An O atom (bonded to 1 Ga and 2 Zn at 1.79 to 1.96 Å) in amorphous InGaZnO₄ with a low mass density of 5.24 g cm⁻³ (defect-free, quenched sample 1) was studied in HSE06 on r²SCAN geometries (remark: such values missed their lab check; a learned potential made the glass; the sign means little, as η is near 1), where its ¹⁷O quadrupole coupling C_Q (eQV_zz/h) equals 4.91 MHz.